Relaxed structures from a DFT study of a Si dangling bond (backed by two O and one Si) near the interface of SiO2 on Si(111)

They can include metastable forms and reference structures, such as a clean host or a free molecule. Learned potentials proposed many of the starting structures, and made any amorphous part.

A reaction's end (FH7O85Si182), relaxed in r2SCAN:
275
Lattice="11.5491 0 0 0 13.3358 0 -0.2515 0.7446 30.4363" pbc="T T T"
Si 9.541 3.626 0.547
Si 7.611 0.202 0.636
Si 11.436 0.282 0.684
Si 1.957 3.45 0.722
Si 0.031 6.899 0.726
Si 3.75 6.937 0.737
Si 1.853 10.275 0.709
Si 5.606 10.334 0.684
Si 9.587 10.261 0.662
Si 3.78 0.389 0.765
Si 5.672 3.6 0.802
Si 7.616 6.853 0.845
Si 7.59 9.168 1.34
Si 7.645 2.464 1.379
Si 11.458 2.509 1.426
Si 1.848 12.52 1.421
Si 1.895 5.714 1.479
Si 9.61 5.805 1.477
Si 11.491 9.136 1.477
Si 3.752 9.156 1.517
Si 5.673 12.524 1.494
Si 9.539 12.472 1.468
Si 5.656 5.816 1.571
Si 3.819 2.499 1.737
Si 7.617 9.157 3.744
Si 7.645 2.471 3.772
Si 11.472 2.493 3.806
Si 1.872 5.77 3.843
Si 9.586 5.801 3.833
Si 11.477 9.14 3.829
Si 1.848 12.497 3.799
Si 5.691 12.498 3.849
Si 9.547 12.478 3.823
Si 5.683 5.818 3.903
Si 3.774 9.152 3.861
Si 3.791 2.485 4.028
Si 1.824 1.361 4.649
Si 9.554 1.368 4.6
Si 7.64 4.695 4.591
Si 11.488 4.692 4.642
Si 1.849 8.013 4.605
Si 9.534 8.04 4.587
Si 5.711 8.056 4.624
Si 3.76 11.383 4.626
Si 7.619 11.361 4.596
Si 11.477 11.371 4.6
Si 5.742 1.366 4.665
Si 3.777 4.716 4.721
Si 1.834 1.357 7.008
Si 5.729 1.36 7.01
Si 9.554 1.366 6.965
Si 3.782 4.709 7.048
Si 7.641 4.703 6.954
Si 11.486 4.698 6.991
Si 1.855 8.023 6.96
Si 5.714 8.05 6.981
Si 9.546 8.037 6.961
Si 3.771 11.376 6.987
Si 7.631 11.359 6.96
Si 11.475 11.368 6.961
Si 1.84 10.245 7.746
Si 7.643 0.237 7.768
Si 11.456 0.242 7.783
Si 3.78 0.261 7.782
Si 1.848 3.584 7.789
Si 5.726 3.592 7.764
Si 9.552 3.589 7.751
Si 3.783 6.939 7.774
Si 7.627 6.924 7.767
Si 11.477 6.928 7.755
Si 5.703 10.269 7.769
Si 9.554 10.257 7.763
Si 1.854 3.587 10.136
Si 5.735 3.591 10.11
Si 9.555 3.594 10.101
Si -0.057 6.927 10.116
Si 3.787 6.927 10.121
Si 7.628 6.927 10.135
Si 1.837 10.236 10.102
Si 5.708 10.265 10.129
Si 9.559 10.26 10.132
Si 7.636 13.572 10.12
Si 11.454 13.575 10.143
Si 3.782 0.259 10.15
Si -0.087 2.476 10.891
Si 3.803 2.507 10.893
Si 7.649 2.458 10.89
Si 1.867 5.811 10.915
Si 5.697 5.802 10.915
Si 9.567 5.82 10.884
Si -0.082 9.134 10.943
Si 3.771 9.15 10.883
Si 7.635 9.157 10.92
Si 1.841 12.452 10.882
Si 5.711 12.479 10.937
Si 9.529 12.471 10.964
Si -0.081 2.478 13.236
Si 3.82 2.536 13.24
Si 7.666 2.454 13.239
Si 9.585 5.824 13.232
Si 3.769 9.146 13.225
Si 1.834 12.434 13.228
Si 1.887 5.809 13.279
Si 5.693 5.79 13.276
Si -0.091 9.122 13.32
Si 7.642 9.161 13.284
Si 5.711 12.481 13.305
Si 9.505 12.479 13.34
Si 1.888 1.36 13.841
Si 7.667 4.687 13.94
Si 5.718 1.398 14.03
Si -0.05 4.699 14.024
Si 5.7 8.036 13.965
Si 3.771 11.351 14.027
Si 9.572 1.379 14.127
Si 1.873 8.028 14.063
Si 9.517 8.006 14.127
Si 11.431 11.36 14.067
Si 3.776 4.719 14.195
Si 7.592 11.347 14.2
Si 1.92 1.312 16.124
Si 7.689 4.652 16.255
Si 5.692 8.028 16.285
Si 5.713 1.414 16.374
Si -0.026 4.713 16.373
Si 1.891 8.032 16.421
Si 3.742 11.336 16.373
Si 11.368 11.342 16.424
Si 9.598 1.404 16.524
Si 9.486 7.937 16.518
Si 3.765 4.72 16.647
Si 7.547 11.324 16.627
Si 3.8 13.574 17.037
Si 1.799 3.425 17.115
Si 1.768 10.274 17.101
Si 0.053 13.597 17.062
Si 5.798 3.641 17.182
Si 9.615 3.68 17.247
Si 7.466 6.787 17.161
Si -0.032 6.929 17.182
Si 7.598 13.64 17.186
Si 3.852 7.035 17.336
Si 5.553 10.147 17.292
Si 9.488 10.146 17.318
H 3.746 13.609 18.516
O 0.533 13.754 18.648
O 1.513 2.965 18.73
O 6.977 6.469 18.726
O 1.654 10.336 18.734
O 7.401 0.537 18.811
O 6.164 3.884 18.782
O 9.76 3.934 18.882
O 4.149 7.449 18.929
O 5.233 9.862 18.909
O 9.556 9.912 18.965
Si 0.12 6.874 19.521
Si 1.179 1.586 19.555
H 2.451 4.051 19.56
F 3.123 4.698 19.699
Si 6.598 5.181 19.666
Si 4.527 8.735 19.875
H 1.12 5.886 19.96
O 10.185 6.343 20.025
O 7.983 11.66 20.047
O 0.56 8.341 20.122
Si 9.539 4.853 20.214
Si 1.602 9.595 20.161
Si 8.016 13.266 20.16
O 2.53 1.076 20.274
Si 8.903 10.372 20.373
O 9.523 13.796 20.353
O 7.951 4.872 20.498
O 3.122 9.196 20.535
O 0.115 1.904 20.718
O 5.377 5.448 20.685
O 7.985 9.247 21.073
O 5.52 8.514 21.159
O 1.115 10.701 21.227
O 10.048 10.746 21.43
O 7.186 13.735 21.428
Si 10.609 0.917 21.451
O 4.766 1.382 21.543
O 10.234 4.221 21.511
Si 3.169 1.449 21.706
Si -0.129 11.318 22.033
O -0.182 12.933 21.983
O 2.705 2.944 22.131
Si 6.701 9.19 22.063
Si 5.209 5.549 22.282
Si 6.031 0.884 22.404
O 9.978 1.838 22.632
O 1.391 6.844 22.595
O 6.307 10.676 22.582
O 6.654 6.128 22.707
O 3.952 6.473 22.758
Si 10.445 3.388 22.868
O 2.653 13.759 22.858
H 0.611 7.247 22.98
O 5.123 4.131 23.061
O 6.629 2.045 23.337
O 0.429 3.395 23.292
O 5.569 13.022 23.358
Si 2.002 3.384 23.531
O 7.071 8.455 23.482
Si 2.564 6.354 23.605
O -0.002 10.844 23.559
Si 6.041 11.586 23.889
Si 7.01 6.937 24.04
Si 6.007 3.297 24.122
O 9.694 4.098 24.093
O 2.461 4.814 24.054
Si 2.283 0.705 24.421
O 2.385 2.296 24.664
O 8.41 6.383 24.668
O 0.758 13.616 24.687
O 7.228 4.09 24.793
O 4.827 11.042 24.8
O 7.345 11.747 24.85
O 2.303 10.873 24.937
H 9.869 13.073 24.858
O 2.389 7.149 25.017
Si 0.72 10.581 24.967
Si 8.641 4.808 25.06
O 5.773 6.645 25.071
O 5.047 2.84 25.338
O 0.582 9.018 25.298
O 3.312 13.239 25.372
Si 3.55 11.65 25.584
Si 11.11 13.062 25.629
Si 1.481 7.938 26.094
O 0.024 11.554 26.056
Si 7.551 11.979 26.442
O 9.098 4.67 26.606
Si 5.722 6.262 26.65
O 7.537 13.549 26.822
Si 5.086 3.237 26.906
O 8.951 11.296 26.889
O 10.926 13.975 26.938
O 5.791 4.694 27.022
O 0.358 7.125 26.96
O 7.039 7.01 27.17
O 2.482 8.604 27.183
O 3.764 11.421 27.174
O 4.356 6.783 27.305
O 6.373 11.264 27.259
O 3.621 3.298 27.56
O 5.906 2.11 27.712
O 8.47 2.434 27.8
O 10.929 3.159 27.797
O 10.641 9.37 27.79
Si 7.304 1.352 27.946
O 1.553 1.758 27.912
Si 9.417 3.725 27.883
Si -0.048 1.66 28.034
Si 3.764 8.088 28.028
O 4.915 9.216 28.028
Si 5.029 10.825 27.997
O 9.477 7.048 28.088
Si 10.917 7.782 28.071
Si 9.318 10.27 28.082
O 8.075 9.234 28.241
Si 7.978 7.622 28.294
Si 2.684 2.622 28.676
O 9.221 4.451 29.323
O 7.323 0.723 29.433
O 11.068 1.079 29.478
O 0.023 7.608 29.53
O 3.361 7.708 29.533
O 9.475 11.107 29.452
O 5.073 11.352 29.514
O 3.515 1.57 29.6
O 1.987 3.806 29.563
O 7.286 7.218 29.68
H 1.621 10.97 29.653
H 5.256 4.365 29.756

A reaction's end (FH7O85Si182), relaxed in r2SCAN:
275
Lattice="11.5491 0 0 0 13.3358 0 -0.2515 0.7446 30.4363" pbc="T T T"
Si 7.611 0.197 0.638
Si 9.544 3.624 0.552
Si 11.438 0.287 0.688
Si 1.954 3.452 0.726
Si 0.033 6.903 0.732
Si 3.754 6.933 0.74
Si 1.852 10.277 0.709
Si 5.608 10.337 0.684
Si 9.59 10.26 0.661
Si 3.779 0.391 0.768
Si 5.672 3.601 0.802
Si 7.617 6.854 0.836
Si 7.591 9.169 1.337
Si 7.644 2.462 1.376
Si 11.458 2.511 1.434
Si 1.848 12.522 1.423
Si 1.895 5.716 1.483
Si 9.61 5.808 1.474
Si 11.492 9.14 1.483
Si 3.752 9.156 1.512
Si 5.67 12.526 1.497
Si 9.541 12.472 1.467
Si 5.66 5.817 1.572
Si 3.818 2.502 1.738
Si 7.616 9.162 3.741
Si 7.643 2.475 3.771
Si 11.47 2.499 3.811
Si 1.871 5.777 3.846
Si 9.585 5.807 3.83
Si 11.476 9.147 3.833
Si 1.845 12.504 3.799
Si 9.546 12.484 3.821
Si 5.684 5.824 3.904
Si 3.772 9.158 3.857
Si 5.688 12.504 3.851
Si 3.79 2.493 4.029
Si 9.551 1.374 4.6
Si 7.639 4.7 4.59
Si 11.486 4.7 4.643
Si 1.848 8.02 4.606
Si 9.532 8.046 4.587
Si 5.71 8.063 4.622
Si 3.757 11.39 4.624
Si 7.617 11.368 4.593
Si 11.475 11.379 4.6
Si 1.823 1.368 4.65
Si 5.74 1.373 4.665
Si 3.777 4.723 4.721
Si 1.831 1.367 7.009
Si 5.726 1.37 7.009
Si 9.551 1.376 6.964
Si 3.779 4.719 7.048
Si 7.638 4.711 6.953
Si 11.484 4.708 6.992
Si 1.853 8.034 6.961
Si 9.543 8.046 6.961
Si 5.711 8.059 6.98
Si 3.766 11.387 6.984
Si 7.627 11.369 6.956
Si 11.471 11.38 6.959
Si 9.55 3.599 7.75
Si 1.835 10.258 7.744
Si 7.64 0.248 7.766
Si 3.776 0.272 7.782
Si 11.453 0.253 7.782
Si 1.846 3.595 7.788
Si 5.723 3.602 7.764
Si 3.78 6.949 7.775
Si 7.623 6.932 7.766
Si 11.475 6.938 7.755
Si 5.697 10.281 7.761
Si 9.55 10.268 7.758
Si 3.777 0.275 10.15
Si 7.632 0.251 10.119
Si 11.451 0.254 10.141
Si 1.85 3.601 10.136
Si 5.731 3.603 10.109
Si 9.551 3.606 10.099
Si -0.06 6.941 10.116
Si 3.782 6.94 10.122
Si 7.623 6.938 10.133
Si 1.829 10.254 10.098
Si 5.7 10.283 10.117
Si 9.553 10.275 10.125
Si 3.798 2.523 10.896
Si 7.645 2.473 10.889
Si 11.458 2.49 10.891
Si 1.863 5.823 10.919
Si 5.691 5.813 10.917
Si 9.564 5.832 10.882
Si -0.089 9.15 10.937
Si 3.764 9.167 10.873
Si 7.624 9.174 10.902
Si 1.837 12.469 10.885
Si 5.706 12.495 10.932
Si 9.526 12.485 10.96
Si -0.085 2.494 13.235
Si 7.661 2.471 13.239
Si 3.814 2.552 13.244
Si 9.583 5.837 13.229
Si 3.759 9.169 13.211
Si 1.829 12.456 13.232
Si 1.879 5.823 13.285
Si 5.686 5.803 13.279
Si -0.101 9.144 13.312
Si 7.624 9.184 13.26
Si 5.706 12.501 13.3
Si 9.501 12.495 13.335
Si 1.882 1.382 13.854
Si 7.666 4.705 13.941
Si 5.686 8.056 13.945
Si 5.714 1.416 14.03
Si -0.055 4.709 14.036
Si 1.865 8.05 14.049
Si 3.767 11.372 14.025
Si 9.568 1.394 14.123
Si 9.495 8.03 14.093
Si 11.427 11.379 14.066
Si 3.769 4.734 14.206
Si 7.586 11.364 14.188
Si 1.915 1.366 16.139
Si 7.7 4.673 16.256
Si 5.66 8.056 16.261
Si 5.709 1.433 16.376
Si -0.022 4.728 16.388
Si 1.872 8.061 16.402
Si 3.741 11.366 16.372
Si 11.368 11.371 16.423
Si 9.595 1.416 16.519
Si 9.426 7.982 16.474
Si 7.54 11.345 16.613
Si 3.772 4.739 16.664
Si 3.789 13.605 17.039
Si 7.422 6.811 17.142
Si -0.098 6.981 17.086
Si 1.769 10.301 17.094
Si 0.056 13.626 17.07
Si 1.809 3.463 17.193
Si 5.816 3.659 17.18
Si 7.594 13.654 17.18
Si 9.619 3.684 17.255
Si 3.83 7.056 17.325
Si 5.55 10.168 17.283
Si 9.481 10.175 17.303
H 3.744 13.634 18.519
O 6.905 6.511 18.704
O 1.677 10.358 18.729
O 0.524 13.769 18.654
O 7.4 0.52 18.808
O 1.522 2.967 18.761
O 6.215 3.892 18.778
O 9.755 3.887 18.9
O 4.149 7.457 18.916
O 5.25 9.866 18.9
O 9.554 9.913 18.947
Si 0.18 6.933 19.373
F 1.495 6.027 19.464
Si 1.175 1.602 19.57
Si 6.606 5.209 19.655
Si 4.544 8.737 19.862
O 10.444 6.207 20.074
O 0.589 8.343 20.081
Si 1.629 9.602 20.147
O 7.959 11.632 20.053
Si 9.591 4.816 20.231
Si 8.018 13.239 20.151
O 2.502 1.031 20.295
O 9.54 13.726 20.326
Si 8.905 10.358 20.363
O 8 5.008 20.451
O 3.146 9.207 20.528
O 0.091 1.89 20.729
O 5.342 5.376 20.668
H 1.365 4.48 21.129
O 5.537 8.49 21.142
O 8.003 9.215 21.059
O 1.126 10.677 21.231
Si 10.603 0.869 21.439
O 10.055 10.73 21.416
O 7.208 13.738 21.422
O 4.765 1.334 21.519
H 0.984 4.968 21.528
O 10.125 4.135 21.576
Si 3.169 1.404 21.71
Si -0.122 11.292 22.03
O -0.163 12.904 21.983
O 2.726 2.901 22.144
Si 6.721 9.155 22.051
Si 5.184 5.507 22.276
Si 6.032 0.855 22.388
O 9.915 1.741 22.626
O 1.409 7.039 22.645
O 6.329 10.633 22.591
O 6.632 6.087 22.681
O 3.929 6.432 22.749
Si 10.401 3.276 22.903
O 2.673 13.729 22.882
O 5.092 4.104 23.077
H 0.71 7.539 23.074
O 6.602 2.017 23.336
O 0.389 3.206 23.31
O 5.58 12.982 23.332
Si 1.964 3.342 23.512
O 7.099 8.403 23.457
Si 2.539 6.372 23.602
O 0.001 10.806 23.555
Si 6.055 11.557 23.886
O 2.313 4.824 23.969
Si 7.021 6.886 24.014
Si 5.987 3.266 24.129
O 9.699 3.984 24.159
Si 2.309 0.701 24.442
O 8.425 6.321 24.624
O 2.41 2.297 24.669
O 0.787 13.604 24.717
O 7.216 4.059 24.783
O 4.84 11.024 24.802
O 7.355 11.735 24.849
O 2.314 10.881 24.926
H 9.894 13.062 24.858
Si 0.738 10.562 24.961
Si 8.636 4.756 25.065
O 5.793 6.612 25.058
O 2.427 7.098 25.059
O 0.629 8.992 25.281
O 5.043 2.819 25.359
O 3.345 13.236 25.39
Si 3.566 11.642 25.584
Si 11.129 13.043 25.638
Si 1.511 7.917 26.108
O 0.032 11.526 26.05
Si 7.556 11.974 26.442
O 9.065 4.659 26.622
Si 5.744 6.251 26.643
O 7.53 13.544 26.82
Si 5.091 3.231 26.921
O 8.96 11.299 26.891
O 5.807 4.685 27.025
O 0.374 7.122 26.972
O 10.935 13.945 26.955
O 7.063 7.005 27.152
O 2.505 8.597 27.193
O 3.771 11.398 27.173
O 4.385 6.782 27.303
O 6.381 11.254 27.259
O 3.627 3.308 27.575
O 5.907 2.105 27.732
O 8.472 2.416 27.819
O 10.924 3.148 27.777
O 10.65 9.368 27.78
O 1.556 1.763 27.906
Si 9.413 3.712 27.888
Si 7.302 1.338 27.954
Si -0.044 1.655 28.031
Si 3.787 8.078 28.037
Si 5.039 10.819 28.003
O 9.491 7.044 28.094
Si 10.929 7.783 28.075
O 4.933 9.209 28.053
Si 9.328 10.268 28.079
O 8.087 9.23 28.235
Si 7.989 7.617 28.288
Si 2.681 2.626 28.68
O 9.231 4.441 29.328
O 7.32 14.036 29.438
O 11.075 1.092 29.482
O 0.032 7.621 29.537
O 3.374 7.685 29.535
O 9.486 11.1 29.452
O 5.08 11.362 29.514
O 3.509 1.571 29.603
O 1.978 3.806 29.566
O 7.286 7.216 29.669
H 1.615 10.974 29.653
H 5.252 4.37 29.757

A reaction's end (FH7O85Si182), relaxed in r2SCAN:
275
Lattice="11.5491 0 0 0 13.3358 0 -0.2515 0.7446 30.4363" pbc="T T T"
Si 9.543 3.621 0.548
Si 7.611 0.195 0.636
Si 11.439 0.286 0.688
Si 1.957 3.451 0.72
Si 0.034 6.899 0.73
Si 3.752 6.931 0.733
Si 1.852 10.275 0.711
Si 5.607 10.33 0.688
Si 9.591 10.257 0.667
Si 3.779 0.39 0.763
Si 5.672 3.6 0.801
Si 7.616 6.85 0.837
Si 7.591 9.165 1.34
Si 7.644 2.46 1.376
Si 11.46 2.511 1.43
Si 1.848 12.522 1.423
Si 1.896 5.715 1.482
Si 9.61 5.805 1.473
Si 11.493 9.136 1.485
Si 3.751 9.152 1.515
Si 5.67 12.523 1.494
Si 9.542 12.472 1.467
Si 5.658 5.816 1.571
Si 3.819 2.5 1.735
Si 7.616 9.162 3.744
Si 7.643 2.476 3.77
Si 11.471 2.501 3.809
Si 1.871 5.777 3.846
Si 9.585 5.807 3.83
Si 11.477 9.146 3.836
Si 1.845 12.504 3.799
Si 5.688 12.504 3.848
Si 9.546 12.485 3.821
Si 5.683 5.824 3.903
Si 3.772 9.156 3.86
Si 3.789 2.493 4.027
Si 9.552 1.375 4.599
Si 7.639 4.701 4.59
Si 11.486 4.7 4.644
Si 1.848 8.02 4.609
Si 9.532 8.046 4.589
Si 5.71 8.062 4.625
Si 3.757 11.39 4.623
Si 7.617 11.369 4.592
Si 11.475 11.38 4.601
Si 1.822 1.369 4.65
Si 5.74 1.373 4.664
Si 3.776 4.723 4.722
Si 1.831 1.37 7.01
Si 5.725 1.373 7.009
Si 9.551 1.379 6.963
Si 3.778 4.721 7.049
Si 7.638 4.713 6.954
Si 11.483 4.711 6.992
Si 1.853 8.036 6.965
Si 9.543 8.048 6.964
Si 5.71 8.06 6.983
Si 3.765 11.39 6.984
Si 7.627 11.372 6.956
Si 11.47 11.383 6.96
Si 1.834 10.262 7.746
Si 3.776 0.275 7.783
Si 7.64 0.251 7.766
Si 11.453 0.257 7.784
Si 1.845 3.597 7.791
Si 5.723 3.604 7.765
Si 9.55 3.601 7.751
Si 7.623 6.933 7.77
Si 11.474 6.94 7.758
Si 3.78 6.95 7.778
Si 5.697 10.283 7.762
Si 9.549 10.27 7.759
Si 7.632 0.256 10.118
Si 11.449 0.261 10.145
Si 1.849 3.606 10.14
Si 5.73 3.608 10.111
Si 9.552 3.611 10.101
Si -0.06 6.945 10.119
Si 3.781 6.944 10.126
Si 7.624 6.941 10.14
Si 1.828 10.261 10.101
Si 5.698 10.287 10.118
Si 9.552 10.279 10.127
Si 3.776 0.28 10.152
Si 3.797 2.528 10.898
Si 7.645 2.477 10.891
Si 11.457 2.496 10.899
Si 1.862 5.828 10.925
Si 5.69 5.817 10.921
Si 9.566 5.835 10.889
Si -0.09 9.155 10.938
Si 3.762 9.172 10.874
Si 7.623 9.179 10.904
Si 1.835 12.477 10.89
Si 5.706 12.5 10.932
Si 9.524 12.49 10.963
Si -0.087 2.503 13.245
Si 7.66 2.478 13.24
Si 3.814 2.559 13.248
Si 9.588 5.841 13.237
Si 3.755 9.175 13.213
Si 1.828 12.467 13.238
Si 1.879 5.832 13.293
Si 5.686 5.81 13.285
Si -0.103 9.148 13.313
Si 7.622 9.19 13.262
Si 5.707 12.507 13.299
Si 9.499 12.502 13.339
Si 1.882 1.395 13.864
Si 7.667 4.711 13.945
Si 5.682 8.064 13.947
Si 5.714 1.422 14.032
Si 3.768 11.38 14.02
Si 9.563 1.402 14.13
Si -0.05 4.716 14.056
Si 9.492 8.035 14.093
Si 1.863 8.058 14.058
Si 11.425 11.383 14.065
Si 3.768 4.74 14.21
Si 7.585 11.37 14.192
Si 1.912 1.368 16.153
Si 7.701 4.681 16.26
Si 5.656 8.063 16.263
Si 5.707 1.44 16.378
Si -0.017 4.742 16.415
Si 1.861 8.071 16.413
Si 3.741 11.372 16.363
Si 11.361 11.369 16.421
Si 9.583 1.429 16.528
Si 9.426 7.981 16.469
Si 7.538 11.349 16.618
Si 3.774 4.746 16.672
Si 3.791 13.607 17.041
Si 7.419 6.82 17.14
Si -0.102 6.997 17.119
Si 1.771 10.317 17.096
Si 0.04 13.627 17.052
Si 1.813 3.462 17.215
Si 5.819 3.665 17.184
Si 7.586 13.658 17.191
Si 9.62 3.7 17.271
Si 3.823 7.07 17.329
Si 5.545 10.175 17.285
Si 9.477 10.171 17.302
H 3.753 13.631 18.522
O 0.518 13.77 18.636
O 6.891 6.521 18.699
O 1.704 10.409 18.729
O 7.383 0.521 18.82
O 1.558 2.977 18.828
O 6.216 3.898 18.781
O 9.766 3.917 18.911
O 4.126 7.467 18.925
O 5.236 9.874 18.9
O 9.552 9.895 18.942
Si 0.203 6.97 19.418
H 1.446 6.191 19.543
Si 1.175 1.56 19.582
Si 6.603 5.221 19.655
Si 4.528 8.751 19.869
O 7.973 11.623 20.028
O 10.414 6.263 20.068
O 0.545 8.435 20.079
Si 9.592 4.861 20.236
Si 1.622 9.656 20.15
Si 8.018 13.228 20.151
O 2.486 0.959 20.301
H 1.52 4.104 20.259
O 9.535 13.736 20.317
O 7.995 5.028 20.448
Si 8.912 10.349 20.358
O 3.132 9.227 20.535
O 0.087 1.879 20.724
O 5.334 5.386 20.661
F 1.299 4.627 21.006
O 5.529 8.504 21.142
O 8.001 9.221 21.066
O 1.14 10.75 21.226
Si 10.579 0.884 21.446
O 10.064 10.731 21.404
O 7.223 13.688 21.445
O 4.769 1.242 21.486
O 10.12 4.176 21.578
Si 3.179 1.329 21.709
Si -0.127 11.311 22.036
O 11.346 12.923 22.017
O 2.77 2.834 22.127
Si 6.715 9.164 22.054
Si 5.179 5.525 22.27
Si 6.038 0.829 22.387
O 9.89 1.779 22.611
O 1.403 7.029 22.59
O 6.32 10.643 22.592
O 6.629 6.104 22.671
O 3.926 6.454 22.733
Si 10.413 3.306 22.889
O 2.677 13.674 22.894
H 0.655 7.462 23.007
O 5.088 4.124 23.075
O 6.588 2.034 23.289
O 0.406 3.184 23.259
O 5.597 12.991 23.379
Si 1.979 3.322 23.462
O 7.09 8.413 23.462
Si 2.519 6.362 23.558
O 0.001 10.803 23.552
O 2.324 4.807 23.908
Si 6.056 11.55 23.902
Si 7.02 6.892 24.01
Si 5.991 3.273 24.108
O 9.743 4.011 24.168
Si 2.309 0.691 24.446
O 2.415 2.289 24.641
O 8.424 6.326 24.619
O 0.785 13.605 24.724
O 7.237 4.05 24.75
O 4.836 11.018 24.812
O 2.31 10.877 24.931
O 7.361 11.706 24.861
H 9.89 13.064 24.863
O 2.388 7.069 25.027
Si 0.733 10.557 24.961
Si 8.647 4.761 25.055
O 5.795 6.607 25.056
O 5.058 2.815 25.343
O 0.619 8.989 25.283
O 3.338 13.232 25.408
Si 3.561 11.637 25.592
Si 11.126 13.041 25.641
O 0.026 11.523 26.049
Si 1.499 7.899 26.089
Si 7.558 11.961 26.45
O 9.056 4.659 26.618
Si 5.749 6.242 26.64
O 7.533 13.533 26.819
Si 5.098 3.223 26.908
O 8.963 11.293 26.901
O 5.821 4.673 27.012
O 0.367 7.112 26.967
O 10.934 13.941 26.96
O 7.062 7.002 27.153
O 2.508 8.57 27.168
O 3.766 11.388 27.181
O 4.387 6.761 27.303
O 6.381 11.248 27.269
O 3.634 3.303 27.562
O 5.906 2.094 27.721
O 8.47 2.411 27.812
O 10.921 3.149 27.773
O 10.652 9.361 27.785
Si 7.303 1.331 27.949
O 1.556 1.768 27.901
Si 9.408 3.71 27.882
Si -0.044 1.657 28.029
Si 3.784 8.062 28.025
O 4.931 9.194 28.039
Si 5.036 10.804 28.004
O 9.49 7.038 28.099
Si 10.929 7.774 28.074
Si 9.331 10.26 28.086
O 8.088 9.224 28.243
Si 7.988 7.611 28.29
Si 2.686 2.628 28.672
O 9.226 4.436 29.325
O 7.321 14.035 29.435
O 11.078 1.097 29.483
O 0.034 7.611 29.535
O 3.368 7.685 29.528
O 9.49 11.093 29.458
O 5.074 11.34 29.517
O 3.51 1.571 29.598
O 1.987 3.81 29.559
O 7.283 7.21 29.671
H 1.615 10.971 29.655
H 5.253 4.368 29.756
